Calculated properties

cubic WO₃ (Pm3̄m) was studied in DFT (r2SCAN), where its computed VBM–CBM gap equals 0.9 eV. Experiment gives WO3 (P21/c) a band gap of 2.7 eV (indirect).